Simulation summary

crystal	system	theory	Bader charge of the reacting Ti atom at the transition state [e]	Bader charge of the reacting Si atom at the transition state [e]	Bader charge of the reacting C atom at the transition state [e]
clean TiN (100) facet	reaction C2H6ClSi* → CH3* + CH3ClSi* at a full inhibitor layer of dichlorodimethylsilane (bound by SiMe2Cl2 → SiC2H6Cl* + Cl*; 1.7 per nm²), 1.78 nm² supercell	r2SCAN+rVV10	1.83	2.06	-0.52